First-principles data

FeB-type manganese monoboride (space group Pnma), -0.75% uniaxial strain along [010] by PBEsol => longest B–neighbour distance in the first coordination sphere 1.791 angstrom, average Poisson strain 0.209 %
GaB<sub>3</sub>N<sub>4</sub> (space group Imm2), at 2 GPa by r²SCAN+D3(BJ) => longest B–neighbour distance in the first coordination sphere 1.581 angstrom, change in cell volume -4.944 %
MnB<sub>4</sub> (manganese tetraboride) (space group Pnnm), +1% biaxial strain in the (100) plane by PBEsol => longest B–neighbour distance in the first coordination sphere 2.145 angstrom, lattice strain Δd/d<sub>0</sub> of the (100) planes -0.421 %
K4NaLiB2P4 (space group Cm), at 2 GPa by r2SCAN => longest B–neighbour distance in the first coordination sphere 1.761 angstrom, change in cell volume -7.127 %
Nb5B6 (space group Cmmm), +0.5% uniaxial strain along [010] by r2SCAN => longest B–neighbour distance in the first coordination sphere 1.882 angstrom, average Poisson strain -0.104 %
Ge<sub>2</sub>H<sub>12</sub>B<sub>2</sub>N<sub>2</sub> (space group P2<sub>1</sub>/c), at 1 GPa by r²SCAN+rVV10 => longest B–neighbour distance in the first coordination sphere 1.218 angstrom, change in cell volume -7.045 %
FeCoNi<sub>6</sub>B<sub>4</sub> (space group Amm2) by r2SCAN => longest B–neighbour distance in the first coordination sphere 2.196 angstrom
C<sub>6</sub>H<sub>6</sub>BIO<sub>2</sub> (space group P-1), at 1 GPa by HSE06+D3 => longest B–neighbour distance in the first coordination sphere 1.363 angstrom, change in cell volume -8.007 %
CrB-type niobium monoboride by r2SCAN => longest B–neighbour distance in the first coordination sphere 1.883 angstrom
Pd2B (space group Pnnm), -2.4% uniaxial strain along [010] by r2SCAN => longest B–neighbour distance in the first coordination sphere 2.127 angstrom, average Poisson strain 1.138 %
TaNi<sub>2</sub>B<sub>4</sub> (space group Immm), at 4.5 GPa by r2SCAN => longest B–neighbour distance in the first coordination sphere 1.832 angstrom, change in cell volume -1.535 %
C<sub>6</sub>H<sub>8</sub>B<sub>2</sub>O<sub>4</sub> (space group P-1), +2.4% biaxial strain in the (010) plane by HSE06+D3 => longest B–neighbour distance in the first coordination sphere 1.561 angstrom, lattice strain Δd/d<sub>0</sub> of the (010) planes -2.584 %
B<sub>2</sub>ClBr<sub>5</sub> (space group Pm), at 1 GPa by HSE06+D3 => longest B–neighbour distance in the first coordination sphere 1.893 angstrom, change in cell volume -14.88 %
La<sub>2</sub>Fe<sub>2</sub>CoPtB<sub>4</sub> (space group C222), -0.75% uniaxial strain along [001] by r2SCAN => longest B–neighbour distance in the first coordination sphere 2.112 angstrom, average Poisson strain 0.183 %
CoNiB (space group Aem2), -1.5% biaxial strain in the (100) plane by PBEsol => longest B–neighbour distance in the first coordination sphere 2.124 angstrom, lattice strain Δd/d<sub>0</sub> of the (100) planes 1.354 %
TiB (titanium monoboride) (space group Pnma), +4.5% uniaxial strain along [100] by r2SCAN => longest B–neighbour distance in the first coordination sphere 1.808 angstrom, average Poisson strain -0.746 %
GaBN<sub>2</sub> (space group Aem2), at 2 GPa by r²SCAN+rVV10 => longest B–neighbour distance in the first coordination sphere 1.467 angstrom, change in cell volume -4.000 %
orthorhombic dichromium boride by r2SCAN => longest B–neighbour distance in the first coordination sphere 2.187 angstrom